DFT results

| Crystal | Symmetry | Method | Result |
|---|---|---|---|
| NbMoCH | #123 | DFT (r2SCAN) | ρ_calc 8.22 g/cm^3; energy above the convex hull of competing phases 133 meV atom⁻¹; cohesive energy per atom 5.76 eV/atom; DOS at EF 0.41 per eV per atom |
| TiRe5O18 | P-3m1 | DFT (r2SCAN) | E_f -1.89 eV/atom |
| ordered Hf0.875Ti0.125O2 | #2 | hybrid DFT (HSE06) | net magnetization 0.00 Bohr magnetons per atom |
| Gd2HfO5 | #63 | hybrid DFT (HSE06) | phonon MFP at 50% of cumulative κL at 300 K from the HSE06 Boltzmann transport equation 57.0 nm; fractional four-phonon scattering rate Γ4/Γ_tot of heat-carrying phonons at 300 K from the HSE06 Boltzmann transport equation (BTE) 5.0 % |